Simulation summary

Within DFT (r2SCAN), LaCo$_2$SbAs [P4/nmm, #129] is found to have a formation energy of -0.6 eV/atom.
MgAl$_2$ [P6$_3$/mmc, #194] was studied in DFT (r2SCAN), where its formation energy equals 0.0 eV/atom.
LaY$_5$Al$_6$ [Immm, #71] was studied in DFT (r2SCAN), where its formation energy equals -0.4 eV/atom.
La$_2$Ir$_2$Sn [C2/c, #15] was studied in DFT (r2SCAN), where its formation energy equals -0.9 eV/atom.